With r²SCAN, we obtain for CGeSi (space group Ima2) (at 9 GPa) a density of states within about 0.2 eV of the Fermi energy of 0.330 states/eV per atom.

Calculations on Sr2MnReO6 (space group Fm-3m) (at 16 GPa) with AM05+SOC (remark: doubtful) yield a density of states within about 0.2 eV of the Fermi energy of 0.333 states/eV per atom, a highest spin moment of any atom of 2.331 μB and a magnitude of the largest atomic orbital magnetic moment of 0.069 μB.

With PBEsol, we obtain for Ge₂Mn₆P (space group P6̄2m) (spins ferromagnetic) a density of states within about 0.2 eV of the Fermi energy of 0.829 states/eV per atom, a spin polarization near E_F of 63.96 % and a highest spin moment of any atom of 2.492 μB.

Calculations on NiAs-type TiTe (space group P63/mmc) with optB88-vdW yield a density of states within about 0.2 eV of the Fermi energy of 0.823 states/eV per atom and a mean Fermi velocity ⟨v_F⟩ of 1.982 10⁵ m/s.

With optPBE-vdW, we obtain for NbRu₄VZn₂ (space group P4/mmm) (+0.5% uniaxial strain along [110]) a density of states within about 0.2 eV of the Fermi energy of 0.641 states/eV per atom, a ΔE vs. the undeformed cell of 0.300 meV atom⁻¹ and a uniaxial normal stress (compression negative) of 1.326 GPa.

Calculations on ZrNbPt2Pd4 (space group P4/mmm) with TM yield a density of states within about 0.2 eV of the Fermi energy of 0.903 states/eV per atom.

With LDA, we obtain for 3R-tantalum disulfide (space group R3m) (-0.5% biaxial strain in the (0001) plane) a density of states within about 0.2 eV of the Fermi energy of 0.751 states/eV per atom, a mean Fermi velocity ⟨v_F⟩ of 2.852 10⁵ m/s, a ΔE vs. the undeformed cell of 0.770 meV atom⁻¹ and a mean in-plane normal stress in the tension-positive convention of -1.456 GPa.

Calculations on Ni₆TaV (space group Pmm2) (+2.4% biaxial strain in the (010) plane) with r²SCAN yield a density of states within about 0.2 eV of the Fermi energy of 0.720 states/eV per atom, a ΔE vs. the undeformed cell of 17.13 meV atom⁻¹ and a mean in-plane normal stress in the tension-positive convention of 9.763 GPa.

With r²SCAN, we obtain for CoPd₆Ta (space group P6̄m2) (remark: doubtful: the run may have ended in a false, metastable or unconverged electronic or spin state) a density of states within about 0.2 eV of the Fermi energy of 0.556 states/eV per atom and a spin polarization near E_F of -46.59 %.

With PBEsol, we obtain for UNiGa5 (space group P4/mmm) (remark: not the ground state) a density of states within about 0.2 eV of the Fermi energy of 0.978 states/eV per atom and a spin polarization near E_F of 44.61 %.

With HSE06, we obtain for Hf₃In₃Ti₂ (space group Immm) (+1.2% shear strain between [001] and [100]) a density of states within about 0.2 eV of the Fermi energy of 0.530 states/eV per atom, a ΔE vs. the undeformed cell of 0.686 meV atom⁻¹ and a shearing stress (τ) of 0.901 GPa.

With HSE06, we obtain for Au₃BiIn (space group P3m1) a density of states within about 0.2 eV of the Fermi energy of 0.292 states/eV per atom.

With HSE06, we obtain for alpha-molybdenum monoboride (-4.5% uniaxial strain along [001]) a density of states within about 0.2 eV of the Fermi energy of 0.273 states/eV per atom, a ΔE vs. the undeformed cell of 36.46 meV atom⁻¹ and a uniaxial normal stress (compression negative) of -26.42 GPa.

Calculations on BaRu₂Sb₂ (space group I4/mmm) with HSE06 yield a density of states within about 0.2 eV of the Fermi energy of 0.251 states/eV per atom.

With LAK, we obtain for LaCu2Ga (space group R-3m) a density of states within about 0.2 eV of the Fermi energy of 0.642 states/eV per atom and a mean Fermi velocity ⟨v_F⟩ of 4.509 10⁵ m/s.

Calculations on MoCu3S4 (space group P-43m) (on the lattice of MoCu3Se4) with PBEsol yield a density of states within about 0.2 eV of the Fermi energy of 0.628 states/eV per atom, a spin polarization near E_F of 68.20 %, a Voigt–Reuss–Hill shear modulus of 15.37 GPa, a Young's modulus (Voigt–Reuss–Hill average) of 39.49 GPa, a single-crystal elastic constant C11 of 47.06 GPa and a single-crystal elastic constant C12 of 22.24 GPa.

With PBEsol, we obtain for Heusler MnNi₂Sb a density of states within about 0.2 eV of the Fermi energy of 0.550 states/eV per atom, a mean Fermi velocity ⟨v_F⟩ of 4.542 10⁵ m/s, a spin polarization near E_F of -11.16 % and a highest spin moment of any atom of 3.493 μB.

With PBEsol, we obtain for Nb2CoCu (space group I4/mmm) (-1.5% uniaxial strain along [110]) a density of states within about 0.2 eV of the Fermi energy of 0.868 states/eV per atom, a ΔE vs. the undeformed cell of 2.791 meV atom⁻¹ and a uniaxial normal stress (compression negative) of -4.367 GPa.

With PBEsol, we obtain for Re₇V₂ (space group P3̄m1) (-2.4% biaxial strain in the (0001) plane) a density of states within about 0.2 eV of the Fermi energy of 0.761 states/eV per atom, a ΔE vs. the undeformed cell of 32.07 meV atom⁻¹ and a mean in-plane normal stress in the tension-positive convention of -15.89 GPa.

Calculations on RbAgBr3 (space group I4/m) (+3% uniaxial strain along [100]) with MS-PBEl yield a density of states within about 0.2 eV of the Fermi energy of 0.198 states/eV per atom.

Calculations on Hf4ZrCo5 (space group P4/mmm) with PBEsol (remark: doubtful) yield a density of states within about 0.2 eV of the Fermi energy of 1.044 states/eV per atom and a spin polarization near E_F of -12.72 %.

With LDA, we obtain for Ge₄Nb₃Ti₃ (space group Amm2) a density of states within about 0.2 eV of the Fermi energy of 0.419 states/eV per atom.

Calculations on LaPtSiSn₂ (space group I4mm) (on the lattice of LaPtGe2Si) with r²SCAN yield a density of states within about 0.2 eV of the Fermi energy of 0.259 states/eV per atom.

Calculations on Cs2KTiF6 (space group Fm-3m) (-1.5% biaxial strain in the (111) plane) with MS-PBEl (remark: doubtful: the cells may be in different spin or electronic states, so their differences needn't come from the stated change) yield a density of states within about 0.2 eV of the Fermi energy of 0.559 states/eV per atom.